DFT results

Formula & Symmetry & Theory & Result \\
\hline
SrCaGa$_{2}$Si$_{2}$ & P6$_{3}$/mmc & DFT (r2SCAN) & plasma frequency 3.84 eV; rms Fermi velocity 6.19 ×10⁵ m/s; resistivity times mean free path 21.2 ×10⁻¹⁶ Ω m²; lowest plasma frequency 2.90 eV; highest plasma frequency 4.24 eV; resistivity times mean free path along best axis 17.4 ×10⁻¹⁶ Ω m² \\
Li3U2PuS6 & C2/m & DFT (r2SCAN) & site moments (U) 2.42 μB; site moments (Pu) 4.90 μB \\
Y3Ru2Ge4 & C2/m & DFT (r2SCAN) & formation energy -0.82 eV per atom \\
Pd$_{8}$SnTe$_{2}$ & C2/m & DFT (r2SCAN) & width of hyperbolic range 0.00 eV; mean interband ε2 from 800 to 2500 nm 44 \\
Tl3Y2PuS6 & C2/m & hybrid DFT (HSE06) & computed least direct gap 2.31 eV \\
CaScPd2Ga2 & P-3m1 & DFT (r2SCAN) & absorption of a small sphere in water (400 to 700 nm) 23 μm²/μm³; absorption of a small sphere in water (700 to 1350 nm) 6.6 μm²/μm³ \\
Ba$_{2}$P$_{2}$O$_{7}$ (dibarium diphosphate) & Amm2 & DFT (r2SCAN) & computed least direct gap 5.22 eV \\
MnAg$_{4}$Au$_{3}$ & C2/m & DFT (r2SCAN) & states at Fermi level with spin-orbit coupling 0.35 per eV per atom \\
BaPdGe & P2$_{1}$3 & DFT (r2SCAN) & permittivity at 633 nm (ε1) 4.6; permittivity at 633 nm (ε2) 17 \\
Cs2MgGeS4 & Fddd & r²SCAN+rVV10 & mean electron effective mass 0.97 electron masses \\
FeThF$_{6}$ & I4/mmm & r²SCAN+U & volume 20.0 Å³ per atom \\
monoclinic silicon arsenide & - & r²SCAN+rVV10 & elastic constant (C46) 18.2 GPa \\
C$_{12}$H$_{16}$N$_{6}$O$_{10}$ & P$\bar{1}$ & r²SCAN+rVV10 & energy above hull 217 meV/atom; cohesive energy 4.76 eV/atom; density 1.83 g/cm³ \\
Cu$_{3}$(AsO$_{4}$)$_{2}$ (cupric arsenate) & P$\bar{1}$ & DFT (r2SCAN) & electrons per atom (filled shells, O 2p) 5.0; band centre from the valence band top (filled shells, O 2p) -3.51 eV \\
FeGa$_{2}$GeO$_{6}$ & C2/c & r²SCAN+U & bulk modulus 185 GPa \\
Pb$_{2}$SnAt$_{6}$ & C2/m & r²SCAN+rVV10 & electrons per atom (filled shells, Sn 5p) 1.8; band centre from the valence band top (filled shells, Sn 5p) -3.01 eV; electrons per atom (filled shells, At 6p) 5.2; band centre from the valence band top (filled shells, At 6p) -1.95 eV \\